Simulation summary

With RPBE//rev-vdW-DF2, we obtain for CH3CH(CH3)NH adspecies on the Al termination of Ni2Al3(10-11) (remark: the same calculation in rev-vdW-DF2 missed its lab check) a formation energy taking CH4(g), NH3(g) and H2(g) as reference states of 1.38 eV.
Calculations on Zn replacing Y in cubic Y2O3 [Ia-3] (charge 0, spin 1/2, on the Y site with 6 O at a mean 2.28 Å, about C1 symmetry, nucleus: O with 1 Zn at 2.21 Å and 3 Y at 2.26 to 2.35 Å, 3.08 Å from the atom with the most spin, mean of 2 alike) with PBEsol on HSE06 geometries (remark: a lower, rearranged state exists) yield an isotropic ¹⁷O HFCC of -2.13 MHz, an electron–nuclear dipolar coupling constant T for ¹⁷O (A∥ = A_iso + 2T) of -7.46 MHz, a ¹⁷O quadrupole coupling constant of -2.91 MHz and a net unpaired spin inside the atomic Voronoi polyhedron of 0.048 electrons.
With PBEsol on r2SCAN geometries, we obtain for solute Li atoms in IrO2 [P42/mnm] (chemical-potential range limited by precipitation of the pure elements or by vacancies forming spontaneously, without other compounds as competing phases) (remark: not checked against measurements) a Q_int (equilibrium, Ir-rich, from the most stable site) of 0.65 eV and a Q_int (equilibrium, O-rich, from the most stable site) of 3.31 eV.
Calculations on thermal ALD of Ir on Ir(111) using Ir(hfac)(CO)2 followed by HCOOH (doses: 10 Pa for 2 s then 100 Pa for 10 s, with 5 s purges, hfac: hexafluoroacetylacetonate) with a mean-field microkinetic model on r2SCAN+rVV10//rev-vdW-DF2 (worse than guessing on published processes) (remark: this model missed its lab check; the model has no sink for the precursor's carbon, so any that stays limits growth; no growth of Ir, with solid C favoured; that may be false, as this functional puts deposition too far uphill; the cycles swing, perhaps falsely, and their mean is taken) yield a net GPC (Ir, 400 °C) of 0.074 atoms/nm².
Calculations on one impact of a neutral 25 eV Ar atom on clean Si(100)-p(2×2) asymmetric-dimer surface after addition of 8.5 F/nm² (perpendicular incidence, target point 0.1 Å from the highest Si, line 0.78 Å from F lying 1.4 Å above the top and 0.10 Å from Si lying at the top, substrate at 0 K, snapshot at the projectile's force maximum) with RPBE on r2SCAN geometries (remark: not checked against measurements; one trajectory, not a mean) yield a potential energy relative to the slab at rest and the projectile at infinity of 7.86 eV.
Calculations on the gas-phase proton-transfer reaction Sn(CH3)3(NH2) + NH3 → Sn(CH3)2(NH2)2 + CH4 with transition-state theory with Eckart tunneling on ωB97M-V//ωB97X-D3(BJ) (remark: this method missed its lab check on rates) yield a log10(k_∞/cm³ molecule⁻¹ s⁻¹) at 100 °C of -36.3, a log10(k_∞/cm³ molecule⁻¹ s⁻¹) at 200 °C of -31.5, a log10(k_∞/cm³ molecule⁻¹ s⁻¹) at 300 °C of -28.3 and a log10(k_∞/cm³ molecule⁻¹ s⁻¹) at 400 °C of -26.0.
Calculations on a pair made of S replacing N and an Al vacancy in wurtzite AlN [P63mc] (spin-polarized, total moment 2 μB at charge state 0 and 1 μB at charge state -1, not the lowest-energy structure but a metastable one at charge state -1) with HSE (remark: the carrier changes its orbital on the way; from an extrapolated curve; such barriers missed their lab check, and real ones can be far lower) yield a classical activation energy for electron capture at charge 0, from the CC diagram of 2.34 eV and a classical barrier to hole trapping by the defect in charge state -1, from configuration-coordinate curves of 0.67 eV.
With DFT-LDA, we obtain for two parallel WSi2N4 layers sliding from AbBcBbA BcCaCcB to AbBcBbA CaAbAaC registry (out-of-plane pressure of 8 GPa, stacking labeled bottom to top, anions in uppercase) (remark: not checked against measurements) an energy per unit length of a shear soliton (FK model) of 2.888 eV/nm, a tensile domain wall energy γ_DW from the Frenkel-Kontorova model of 4.855 eV/nm and a width of a tensile domain wall in the Frenkel–Kontorova model of 6.73 nm.